- CuNiCoAl (Pmmm, #47): DFT (PBEsol) unit cell dimension a 3.159 Å, b-axis lattice constant 3.744 Å, c-axis lattice parameter 3.762 Å, crystallographic density D<sub>x</sub> 7.770 g cm⁻³, average nearest-neighbor distance 2.449 Å, average distance from Cu to its 12 nearest neighbors 2.520 Å
- FeSb<sub>2</sub>O<sub>6</sub> (P4<sub>2</sub>/mnm, #136), (100) facet, 4.7 Å thick film: N12 mean density of states in a window of roughly ±0.2 eV centred on E<sub>F</sub> 0.205 states/eV per atom, spin polarisation in the vicinity of the Fermi level -62.03 %, largest local spin magnetic moment μ<sub>spin</sub> 3.539 μB